First-principles data

Formula & Symmetry & Case & Theory & Remark & Highest zone-center phonon frequency [cm-1] \\
\hline
W$_5$Mo$_3$ intermetallic & R32 & - & EAM (force field) & without LO-TO splitting & 316 \\
Ge$_3$O$_8$Si & Cmmm & +0.5% isotropic strain within the (100) plane & GGA-PBE & without LO-TO splitting & 807 \\
As$_4$Si$_3$ & P31c & -2.4% isotropic strain within the (0001) plane & GGA-PBEsol & without LO-TO splitting & 425 \\
BaSrTi2S6 & P-6m2 & - & PET-OMAD-S (machine-learned potential) & without LO-TO splitting & 410 \\